DFT results

[DD-RSH-CAM] cubic indium aluminum arsenide (In₃AlAs₄) in P4̄3m, #215, La replacing Al (La_Al), an ordered alloy: distance from the La atom to its nearest neighbour, As (charge 0) = 2.86 Å, displacement of the La atom from the lattice site (charge 0) = 0.08 Å
[HSE06] cubic BAs, La replacing B (La_B): distance from the La atom to its nearest neighbour, As (charge +1) = 2.60 Å, displacement of the La atom from the lattice site (charge +1) = 0.93 Å, distance from the La atom to its nearest neighbour, As (charge 0) = 2.65 Å, displacement of the La atom from the lattice site (charge 0) = 0.92 Å